Computed values

Compound & Symmetry & Case & Theory & Remark & Result & experiment \\
\hline
SrCuSi3 & I4mm & germanium incorporated on the silicon sublattice (Ge_Si) (5-fold site), 1 in every 27 substituted & MACE-MPA-0 (machine-learned potential) & - & substitution energy E_sub -0.05 eV & - \\
ordered In0.6Al0.4P(100) & C2 & film thickness 18.1 Å & r2SCAN & - & electron affinity (EA) 4.09 eV & - \\
WMoRu3Co3 & P-6m2 & iron incorporated on the ruthenium sublattice (Fe_Ru), 1 in every 9 substituted & r2SCAN & - & substitution energy E_sub 0.66 eV & - \\
BeCd3Te4(100) & I-42m & film thickness 12.5 Å & r2SCAN & - & electron affinity (EA) 4.57 eV & - \\
CuH3NCl & I213 & neutral chlorine vacancy (V_Cl), 48-atom simulation cell, with respect to the elemental phases & MACE-MPA-0 (machine-learned potential) & - & formation enthalpy 3.03 eV & - \\
O3-NaTiS2 & R-3m & (11-20) surface, 6.9 Å film & r2SCAN & - & mean nearest-neighbour distance 2.461 Å; slab thickness between the outermost nuclei 5.684 Å; shortest interatomic distance d_min 2.309 Å & - \\
Al2S3(100) & C2/m & film thickness 22.3 Å & HSE06 & - & calculated lowest direct bandgap 2.704 eV & bulk Al2S3 (α, P61): band gap 4.1 eV (300 K) \\
SrPdCuGe2 & I-4m2 & tin incorporated on the germanium sublattice (Sn_Ge), 1 in every 10 substituted & GAM & - & average DOS within approximately ±0.4 eV of the Fermi level 0.450 states/eV per atom & - \\
Hf2ZrIrAu2Al3 & Amm2 & - & MACE-MPA-0 (machine-learned potential) & - & formation enthalpy -0.74 eV per atom & - \\
Rh6Al6SiGe2 & R-3 & - & HSE06 & - & calculated bandgap 0.00 eV & - \\
HfPt2S6 & R-3 & sheet, 2L & vdW-DF3-opt1 & - & calculated lowest direct bandgap 1.351 eV & - \\
Sc4Cu3Ag3 & Amm2 & - & HSE06 & - & calculated bandgap 0.00 eV & - \\
Ga5AlN4As2 & Cm & neutral As vacancy (next to 2 Al and 2 Ga), 36-atom cell, from the pure elements & r2SCAN & - & formation enthalpy 0.68 eV & - \\
Zr2AlSi2 & - & (100) film, ca. 8 Å thick, in the ordered crystal's own setting, outermost Al sites occupied by In & PBEsol+D3(BJ)-ATM & - & workfunction 4.26 eV & - \\
Ba2PdGe(11-20) & R3m & film thickness 4.5 Å & HSE06 & doubtful: it includes the strain energy of another functional's geometry & γ_surf 0.54 J/m2 & - \\
CsRb3Au4 & R-3m & - & PBEsol & doubtful: the gap is so narrow that the bands may be inverted & average electron effective mass 0.22 m_e & - \\
NiBi2PtO6 & R3 & neutral O vacancy (2-fold site), 30-atom cell & r²SCAN+rVV10 & - & M_tot per cell 6 μB; largest local spin magnetic moment μ_spin 1.633 μB & - \\
Co2ZrSi2 & I4/mmm & gold incorporated on the silicon sublattice (Au_Si), 1 in every 10 substituted & vdW-DF3-opt1 & - & average DOS within approximately ±0.4 eV of the Fermi level 0.623 states/eV per atom & - \\
Hf2TiSe2Te4 & - & bismuth incorporated on the tellurium sublattice (Bi_Te) (next to 3 Hf) in a sheet, 1 in every 12 substituted & r²SCAN+D3(BJ)-ATM & - & average DOS within approximately ±0.4 eV of the Fermi level 0.288 states/eV per atom & - \\
HfNi2Si2 & I4/mmm & calcium incorporated on the hafnium sublattice (Ca_Hf), 1 in every 5 substituted & r²SCAN+SOC & - & average DOS within approximately ±0.4 eV of the Fermi level 0.544 states/eV per atom & - \\
HgZn5S4Te2 & R3 & antimony incorporated on the sulfur sublattice (Sb_S) (site 1 of 2), 1 in every 8 substituted & PBEsol & - & substitution energy E_sub 2.23 eV & - \\
ScRuPtSn & I-4m2 & - & r2SCAN & - & atomic volume 16.8 Å^3/atom & - \\
La2CoGe2 & C2/m & - & AM05 & - & average DOS within approximately ±0.4 eV of the Fermi level 0.858 states/eV per atom & - \\
LaPd8In2(010) & P-1 & film thickness 18.5 Å & HSE06 & - & calculated bandgap 0.00 eV & - \\
MnAlSi & P4/nmm & - & PBEsol & - & minimum optical phonon frequency ω_min at the Γ point (imaginary modes negative) 172.7 cm⁻¹ & - \\
GaMoO4F(100) & P4/nmm & film thickness 6.8 Å & r2SCAN & doubtful: it includes the strain energy of another functional's geometry & γ_surf 0.42 J/m2 & - \\
ScTeS & Cmcm & Cl substituting for Te, 1 in 12 & optB88-vdW & doubtful: it includes the strain energy of another functional's geometry & substitution energy E_sub -1.91 eV & - \\
BaMgSi & Pnma & (010) surface, 4.8 Å film & PBEsol+D3 & - & ionization potential (IP) 1.21 eV & - \\
Sc3CoGa3Sn2(10-10) & P-62m & film thickness 18.0 Å & PBEsol & - & average DOS within approximately ±0.2 eV of the Fermi level 0.390 states/eV per atom & - \\
YFeB(100) & P4/nmm & film thickness 8.8 Å & rev-vdW-DF2 & - & average DOS within approximately ±0.2 eV of the Fermi level 0.912 states/eV per atom; largest local spin magnetic moment μ_spin 0.000 μB & - \\
CaCuBi & F-43m & - & PBEsol & - & atomic volume 23.7 Å^3/atom & - \\
BiSeBr & P3m1 & sheet, thickness 1 layer & LDA & - & cleavage energy E_cl 0.18 J/m2 & - \\